| compound | space group | system | functional | remark | result |
|---|---|---|---|---|---|
| gaseous CoFCl(tmeda) | - | name: chlorofluoro(tetramethylethylenediamine)cobalt | G0W0@ωB97X-D3(BJ)//ωB97X-D3(BJ) | not checked against measurements | binding energy of occupied level 19 (counted from the highest, with levels of like energy grouped) 12.3 eV; binding energy of occupied level 20 (counted from the highest, with levels of like energy grouped) 12.8 eV; binding energy of occupied level 21 (counted from the highest, with levels of like energy grouped) 12.8 eV; binding energy of occupied level 22 (counted from the highest, with levels of like energy grouped) 13.2 eV; binding energy of occupied level 23 (counted from the highest, with levels of like energy grouped) 13.3 eV; binding energy of occupied level 24 (counted from the highest, with levels of like energy grouped) 13.6 eV |
| (110) surface of germanium with every outermost atom terminated by a single hydrogen atom | - | etch step (*Ge)(*GeH)Ge(OH)2 + H2O(g) + NH3(g) → (*Ge)Ge(OH)3 + *GeH2 + NH3(g) (H2O breaking the Ge-Ge chain bond, with NH3 as the proton's relay; once the site has reacted with 1 H2O), A_cell = 1.36 nm² | HSE06-D3(BJ)//r2SCAN+rVV10 | not checked against measurements | co-adsorption energy of both molecules before reaction (negative if bound) -0.93 eV; reaction energy (from the separated reactants to the separated products) 0.58 eV; reaction energy (from the separated reactants to the adsorbed products, before desorption) 0.37 eV; desorption energy of the gaseous product 0.21 eV |
| rhombohedral YOF | R-3m | Bi_{Y} | DD-RSH-CAM | spin-orbit coupling matters here, and is left out; a charge may not be stable; the host's gap may be too wide | transition level above valence band (+1/0) 2.51 eV; transition level below conduction band (+1/0) 6.01 eV |
| initially bare Si(111), with adatoms and rest atoms (2×2), after adsorbing 7.8 HBr per nm² | - | removal of one surface atom as SiBr2(g), 1.53 nm² cell | HSE06//r2SCAN+rVV10 | not checked against measurements; a rebuilt layer, which a real surface needn't reach; an upper bound | removal energy (at the easiest site found, with any ligands taken from the surface) 0.79 eV |
| a-InGaZnO (In:Ga:Zn = 1:4:1) | - | O atom (neighbours Ga at 1.88 Å (which has 4 O), Ga at 1.93 Å (4 O), In at 2.31 Å (6 O); 2.22 Å from the defect) at an O vacancy (charge +2; the missing O was bonded to 1 Ga and 2 Zn; nearest metals Ga at 2.2 Å, Zn at 2.4 Å, Zn at 2.6 Å, Ga at 3.2 Å and Ga at 3.5 Å) | r2SCAN | not checked against measurements; a learned potential made the glass; includes a lasting rearrangement of the glass; without the cell's charged background, about 0.2 eV higher per unit of positive charge; with the core hole its sign may differ | initial-state O 1s binding-energy shift (relative to its element's mean in the defect-free film) 0.17 eV; initial-state O 1s binding-energy shift (relative to the same atom without the defect) 0.86 eV |
| gas-phase dissociative electron attachment e⁻ + TeH(NEt2) → Te(NEt2)⁻ + H | - | - | ωB97M-V//ωB97X-D3(BJ) | not checked against measurements | thermochemical threshold energy at 0 K 0.83 eV |
| ScAl | Pm-3m | He_{i}, most stable position, He coordination: 2 Sc | r2SCAN | - | vibrational energy ħω of He in the fixed host (lowest of three modes) 49 meV; vibrational energy ħω of He in the fixed host (middle of three modes) 49 meV; vibrational energy ħω of He in the fixed host (highest of three modes) 104 meV |
| GaAs | - | nearest-neighbor Ga_{As}–Se_{As} pair, charge -1, atom: Ga with 4 Ga at 2.35 to 2.37 Å, part of the defect | HSE06 ΔSCF on r2SCAN geometries | such values missed their lab check, which had only other elements; one k-point can split like atoms by about 0.3 eV | core-level Ga 2p binding-energy shift (relative to the perfect crystal) -2.04 eV |
| bare Au(111) facet | - | reaction TiCl4 → TiCl3* + Cl* (dissociative adsorption), in-plane supercell area 1.16 nm² | r2SCAN+rVV10 | - | Bader charge of the reacting Ti atom at the transition state 1.92 e; Bader charge of the reacting Cl atom at the transition state -0.47 e |
| bare wurtzite ZnO(10-10) | - | reaction H2 → H* + H* (dissociative adsorption), 1.34 nm² cell | HSE06-D3(BJ)//r2SCAN+rVV10 | r2SCAN+rVV10 missed its lab check on barriers | activation barrier (from the adsorbed state) 0.18 eV; transition-state energy (relative to the separated reactants) -0.03 eV; overall barrier (largest rise from any state to a later one) 0.18 eV |
| α-quartz SiO2 | - | nearest-neighbor Zr_{Si}–O_{i} pair, μ_tot(q = +2) = 2 μB, μ_tot(q = +1) = 1 μB | r2SCAN | it has rearranged away from the named sites; such energies were too low in their lab check | vertical emission energy if radiative (electron capture at charge +2) 4.71 eV; vertical photoionization energy (hole release from charge +2) 1.89 eV |
| amorphous ternary oxide containing indium and zinc in a mole ratio of 5 to 1 | - | O atom (bonded to 1 In and 3 Zn; 2.91 Å from the defect) at two interstitial H from a split H2 (charge 0; as one H on metal and a hydroxyl; the metals nearest to either H are In at 1.8 Å, Zn at 2.3 Å, In at 2.6 Å, In at 2.8 Å and In at 3.2 Å) | HSE06 on r2SCAN geometries | such values missed their lab check; a learned potential made the glass; the sign means little, as η is near 1 | quadrupole coupling C_Q of ¹⁷O -1.69 MHz |
| hydroxylated monoclinic ZrO2(001), with 7.5 bridging OH per nm² | - | reaction O-H* + Ta(NtBu)(NEt2)3 → O-Ta(NtBu)(NEt2)2* + HNEt2 (first ligand exchange), 1.07 nm² cell | HSE06-D3(BJ)//r2SCAN+rVV10 | not checked against measurements | adsorption energy before reaction (negative if bound) -1.88 eV; reaction energy (from the separated reactants to the separated products) -1.29 eV; reaction energy (from the separated reactants to the separated products, at the best site found) -2.78 eV; reaction energy (from the separated reactants to the adsorbed products, before desorption) -2.06 eV; desorption energy of the gaseous product 0.77 eV |
| the reaction CH3OH* → CH3* + OH* on Mo(110) precovered with 4.5 N(CH3)2 per nm² | - | 1.12 nm² cell | r2SCAN+rVV10//rev-vdW-DF2 | the same calculation in rev-vdW-DF2 missed its lab check on clean surfaces' barriers; the layer rearranges into a higher form than its reference, and a lower one may exist; only an estimate, as no saddle converged | activation barrier from the adsorbed reactant 0.71 eV; reverse activation barrier from the separately adsorbed products 2.63 eV; energy of the transition state relative to the gas-phase reactant 0.34 eV |
| InGaZnO4 quenched into the amorphous state at 3 K ps⁻¹ | - | O atom (neighbours Zn at 1.96 Å (which has 4 O), In at 2.10 Å (6 O), Zn at 2.14 Å (4 O), In at 2.20 Å (5 O)), undefected host, quenched structure no. 6, broadening width 1 eV, energies corrected to reproduce the experimental peak in ZnO | r2SCAN with half a core hole | not checked against measurements; a learned potential made the glass | peak cross-section of the O K-edge absorption (1st of 3 peaks) 0.90 Mb; peak cross-section of the O K-edge absorption (2nd of 3 peaks) 1.14 Mb; peak cross-section of the O K-edge absorption (3rd of 3 peaks) 0.40 Mb |
| SiH3CH3(ads) → SiH2CH3(ads) + H(ads) on Si-terminated tetragonal MoSi2(112), PF3-precovered at 4.0 nm⁻² | - | slab cell with a surface area of 1.24 nm² | harmonic transition-state theory on optB88-vdW//rev-vdW-DF2 | the same calculation in rev-vdW-DF2 missed its lab check on clean surfaces' barriers; the surface itself rearranges; the layer rearranges into a lower form than its reference; the layer has a lower arrangement that the search missed; counts from the reactant's rearranged layer; the top may be too high, as its layer is in a higher form than the reactant's; the search may have missed a lower arrangement of the layer; only an estimate, as no saddle converged | log10 of the forward rate constant in s⁻¹ (200 °C) 1.1; log10 of the forward rate constant in s⁻¹ (300 °C) 3.0; log10 of the forward rate constant in s⁻¹ (400 °C) 4.4 |
| MgO | Fm-3m | Ga on Mg's site next to a vacancy of O, charge +1, atom: Ga with 5 O at 2.13 to 2.22 Å, part of the defect | r2SCAN ΔSCF | such values missed their lab check, which had only other elements | core-level Ga 2p binding-energy shift (relative to Ga on Mg's site at charge +1) -0.64 eV; initial-state part of the Ga 2p shift (relative to Ga on Mg's site at charge +1) -0.09 eV; final-state (screening) part of the Ga 2p shift (relative to Ga on Mg's site at charge +1) -0.55 eV |
| ferroelectric LiNbO3 | R3c | Er on Nb's site | r2SCAN with HSE06 band edges | a further charge may be stable | highest stable charge 0.00 e; lowest stable charge -2 e |
| amorphous In-Ga-Zn oxide (In:Ga:Zn = 3:2:1) | - | In atom (bonded to 6 O; to 5 O without the defect; 2.54 Å from the defect) at an O vacancy (charge +2; the missing O was bonded to 2 In and 1 Ga; nearest metals Ga at 2.3 Å, In at 2.5 Å, In at 2.6 Å, Zn at 2.9 Å and In at 3.1 Å) | LAK on r2SCAN geometries | such values missed their lab check, which had only other elements; a learned potential made the glass | quadrupole coupling C_Q of ¹¹⁵In 285 MHz |
| O vacancy with added N near the interface of amorphous Al2O3 on β-Ga2O3(-201) | - | 1.1 Å into the a-Al2O3 from interface 1 | TASK | one site in one model; a metastable level in HSE06; the glass itself may hold the carrier; the same calculation in HSE06 missed its lab check | transition level above valence band of β-Ga2O3 (+2/+1) 0.93 eV |
| zircon (ZrSiO4) | - | Al_{Si}, charge 0, spin 1/2, about Cs symmetry, nucleus: Si with 4 O at 1.62 to 1.63 Å, 3.55 Å from the atom with the most spin, mean of 2 alike | HSE06 | a lower, rearranged state exists; the isotropic part lacks core polarization | isotropic ²⁹Si hyperfine coupling a 1.08 MHz; axial ²⁹Si hyperfine coupling b (A∥ = a + 2b) -0.32 MHz |
| HfZrO4 | Pc | nearest-neighbor W_{Hf}–H_{i} pair, polar orthorhombic phase, Hf and Zr in alternate (001) planes, charge -2, spin 1/2, about C1 symmetry, nucleus: O with 1 Hf at 2.04 Å, 1 W at 2.06 Å, 1 Zr at 2.06 Å and 1 H at 2.20 Å, 2.06 Å from the atom with the most spin | HSE06 | - | principal ¹⁷O hyperfine value (smallest in size) 6.03 MHz; principal ¹⁷O hyperfine value (middle in size) 9.14 MHz; principal ¹⁷O hyperfine value (largest in size) -9.88 MHz; core-polarization part of the isotropic ¹⁷O hyperfine coupling 2.85 MHz |
| product complex of the gas-phase protolysis MnCp2 + HCOOH → Mn(HCOO)Cp + CpH | - | sextet | ωB97X-D3(BJ) | - | Mn-C distance (bond that the reaction breaks) 2.67 Å; Mn-C Mayer bond order (bond that the reaction breaks) 0.30; H-O distance (bond that the reaction breaks) 2.58 Å; H-O Mayer bond order (bond that the reaction breaks) 0.00; Mn-O distance (bond that the reaction forms) 2.17 Å; Mn-O Mayer bond order (bond that the reaction forms) 0.84 |
| beta-Si3N4 | - | nearest-neighbor C_{Si}–C_{Si} pair, total spin moment of 1 μB in the +1 charge state and 0 μB in the 0 charge state, with a metastable structure in the +1 charge state | DD-r2SCAN | the pair isn't bound at some charges; such values missed their lab check | relaxation energy (charge +1, from the geometry of charge 0) 0.90 eV; Huang Rhys factor (charge +1, from the geometry of charge 0) 12; effective phonon energy (charge +1, along the +1/0 configuration coordinate) 66 meV; relaxation energy (charge 0, from the geometry of charge +1) 0.97 eV; Huang Rhys factor (charge 0, from the geometry of charge +1) 13; effective phonon energy (charge 0, along the +1/0 configuration coordinate) 69 meV |